r²SCAN+rVV10 run on a free-standing (100) film of 5 cation layers cut from monoclinic (P21/c) ZrO2, bare (remark: not checked against measurements) finished: average bond length of 2-fold coordinated O at the surface with the higher vacuum level = 1.98 angstrom, average partial charge (Bader) of O with cation coordination number 2 at the higher-vacuum-level termination = -1.21 e, average bond length of 4-fold coordinated O at the surface with the higher vacuum level = 2.25 angstrom, average partial charge (Bader) of O with cation coordination number 4 at the higher-vacuum-level termination = -1.39 e